DFT results

Calculations on gaseous AcOEt (name: ethyl acetate) with ωB97M-V//ωB97X-D3(BJ) (remark: the ion is at best metastable) yield a O 2p share of the extra electron's orbital in the fragmented anion of 85 % and a C 2p share of the extra electron's orbital in the fragmented anion of 10 %.